Calculated properties

Compound	Case	Functional	Remark	Result
freestanding (111) film of cubic-phase CeO$_2$ (fluorite, space group Fm-3m) with a thickness of 6 cation layers	1×2 supercell, non-passivated, 2 Y_Ce and 1 V_O in each 102 Å² cell, dopants placed in the interior (middle) layers	one-shot HSE06 on r2SCAN+rVV10 orbitals and geometries	not checked against measurements	solution energy (taking up bixbyite Y2O3 and giving off fluorite CeO2) 0.347 eV per Y
Pca2_1 ZrO$_2$ (100) slab in vacuum (6 cation layers)	polar axis c, 1×2 cell, bare, 1 Y for Zr and 1 interstitial H per 51 Å² cell, dopants in the second cation layer	r2SCAN+rVV10	not checked against measurements; the doped film is only metastable; includes a move of the H to the surface	incorporation energy of Y from bixbyite Y$_2$O$_3$ and H$_2$O, with monoclinic ZrO$_2$ as by-product -0.862 eV per Y; doping-induced change in the vacuum level difference (dopant-side surface minus opposite surface) -1.39 eV
Pca2_1 HfO$_2$ (100) slab in vacuum (6 cation layers)	polar axis c, 1×2 cell, bare, 1 Y for Hf and 1 interstitial H per 51 Å² cell, dopants in the second cation layer	PBEsol on r2SCAN+rVV10 geometries	not checked against measurements; includes a move of the H to the surface	incorporation energy of Y from bixbyite Y$_2$O$_3$ and H$_2$O, with monoclinic HfO$_2$ as by-product -0.747 eV per Y; doping-induced change in the vacuum level difference (dopant-side surface minus opposite surface) -1.49 eV